Calculated properties

Compound & Case & Method & Remark & log10 of the ratio of the uptake rate on H-terminated Si to that on SiO$_2$ at 150 °C & log10 of the ratio of the uptake rate on H-terminated Si to that on SiO$_2$ at 250 °C & log10 of the ratio of the uptake rate on H-terminated Si to that on SiO$_2$ at 350 °C \\
\hline
Si(100)-(2×1), with one H on each dimer atom versus amorphous SiO2 with 4.1 OH per nm² & initial uptake of HfCl4 after the inhibitor butylphosphonic acid (100 Pa; a full layer wherever it stays), precursor at 10 Pa & transition-state theory on optB88-vdW//r2SCAN+rVV10 (no better than guessing on published processes) & r2SCAN+rVV10 missed its lab check on sticking probabilities; first steps on ideal surfaces, not a film's selectivity; one patch of a glass that a learned potential made; the slab has a lower form; this approach missed its lab check on selectivity; uptake on SiO2 may be too high & -24.0 & -19.8 & -17.0 \\